First-principles data

With r²SCAN, we obtain for CuLiTe in F4̄3m a density of 5.48 g/cm^3, a signed distance to the hull of all other phases (positive above) of 77 meV per atom and a cohesive energy of 3.14 eV/atom. With r²SCAN, we obtain for ZrSiS in P4/nmm a density of 4.90 g/cm^3, a signed distance to the hull of all other phases (positive above) of -102 meV per atom and a DOS at the Fermi level of 0.12 per eV per atom. Measurements on ZrSiS (P4/nmm) find a density of 4.91 g/cm³ (tetragonal, directly measured density). Calculations on Nb₈C₇ in Fm3̄m with r²SCAN yield a density of 7.71 g/cm^3, a signed distance to the hull of all other phases (positive above) of 45 meV per atom, a cohesive energy of 7.61 eV/atom and a DOS at the Fermi level of 0.40 per eV per atom. With r2SCAN+U, we obtain for KNaNi2O4 in C2/m a density of 4.69 g/cm^3 and a signed distance to the hull of all other phases (positive above) of 32 meV per atom. Calculations on ThTiO4 in I41/amd with r2SCAN+U yield a density of 6.37 g/cm^3 and a signed distance to the hull of all other phases (positive above) of 45 meV per atom. With r²SCAN, we obtain for TaLu₂Ca₂N₅ in C2 a density of 8.49 g/cm^3, a signed distance to the hull of all other phases (positive above) of 44 meV per atom and a cohesive energy of 6.14 eV/atom. With r2SCAN+rVV10, we obtain for ordered MgTe₀.₇₅S₀.₂₅ in P3m1 a density of 3.49 g/cm^3, a signed distance to the hull of all other phases (positive above) of 60 meV per atom and a cohesive energy of 3.37 eV/atom. With r2SCAN+rVV10, we obtain for OsSc₂C₂ in Pnma a density of 7.47 g/cm^3, a signed distance to the hull of all other phases (positive above) of -11 meV per atom, a cohesive energy of 7.06 eV/atom and a DOS at the Fermi level of 0.50 per eV per atom.